Q: What does DFT-r2SCAN give for Ta5Nb4W (P4/mmm)?
A: The calculated band gap in the presence of spin-orbit coupling is 0.00 eV.

Task: estimate the r2SCAN+rVV10 result for Rb4Sm3BiSe8 (R-3m) (remark: 4f levels left out).
Answer: calculated band gap in the presence of spin-orbit coupling 2.14 eV

Task: estimate the DFT-HSE06 result for PdAu2O4 (P4/ncc).
Answer: calculated band gap in the presence of spin-orbit coupling 0.00 eV

Q: What does DFT-r2SCAN give for PtGa3 (Cmcm)?
A: The calculated band gap in the presence of spin-orbit coupling is 0.00 eV.

Task: estimate the DFT-r2SCAN result for SrAg2Au4 (I4/mmm).
Answer: calculated band gap in the presence of spin-orbit coupling 0.00 eV

Q: What does DFT-r2SCAN give for Li5Pd6Sn (Cmmm)?
A: The calculated band gap in the presence of spin-orbit coupling is 0.00 eV.

Task: estimate the DFT-r2SCAN result for Pu2OCl3 (C2/m).
Answer: calculated band gap in the presence of spin-orbit coupling 0.00 eV

Q: What does DFT-r2SCAN give for Sr2IrCu3Ge4 (P-4m2)?
A: The calculated band gap in the presence of spin-orbit coupling is 0.00 eV.

Q: What does DFT-r2SCAN give for V2PtC (P63/mmc)?
A: The calculated band gap in the presence of spin-orbit coupling is 0.00 eV.

Q: What does DFT-r2SCAN give for SrPt3Ge (P4/nmm)?
A: The calculated band gap in the presence of spin-orbit coupling is 0.00 eV.

Task: estimate the r2SCAN+rVV10 result for BaPdSb (I41md).
Answer: calculated band gap in the presence of spin-orbit coupling 0.00 eV

Q: What does DFT-r2SCAN give for Ni7Sn2GeAs2 (I4/mmm)?
A: The calculated band gap in the presence of spin-orbit coupling is 0.00 eV.